Simulation summary

amorphous HfO₂ surface bearing 6.7 OH groups per nm², full inhibitor layer of aniline (bound by aniline + OH* → C6H6N* + H2O), 1.19 nm² cell, 4.2 molecules per nm² | r²SCAN+rVV10 (remark: one patch of a glass that a learned potential made; the full layer is unfavourable at 200 °C and 100 Pa) | mean length of the N-Hf bonds to the surface 2.26 Å | mean Bader charge of a molecule's largest adsorbed fragment -0.65 e | change in the cell's dipole moment from the uninhibited surface (positive if its positive end points outward) -0.26 e Å